Calculated properties

Compound & Case & Theory & Remark & TS energy shift, covered minus clean surface, gas-referenced [eV] \\
\hline
surface reaction Al(CH$_3$CH(CH$_2$)CH$_3$)3(a) → Al(CH$_3$CH(CH$_2$)CH$_3$)2(a) + CH$_3$CH(CH$_2$)CH$_3$(a) on Al/Ni-terminated NiAl(110) with a preadsorbed PF$_3$ density of 1.8 nm⁻² & lateral cell area: 1.64 nm² & RPBE//rev-vdW-DF2 & the saddle has no imaginary mode on a rigid slab; the clean surface's value is doubtful & 0.30 \\
N$_2$H$_4$* → 2 NH$_2$* on N(CH$_3$)$_2$-precovered Mo(110) (4.5 N(CH$_3$)$_2$/nm²) & lateral cell area: 1.12 nm² & RPBE//rev-vdW-DF2 & the barrier may be too high, as the path starts above the reactants' lowest state; the layer rearranges into a higher form than its reference, and a lower one may exist & 2.04 \\